First-principles data

According to SevenNet-l3i5 (machine-learned potential), monoclinic Pd3Co5 in Pm has a Voigt–Reuss–Hill shear modulus of 53.22 GPa, a VRH Young's modulus of 146.4 GPa, a Poisson's ratio (Hill) of 0.375, a polycrystalline longitudinal elastic wave velocity vl of 5.185 km/s, a S-wave velocity of the polycrystalline material of 2.316 km/s and a ΘD (elastic) of 332.2 K.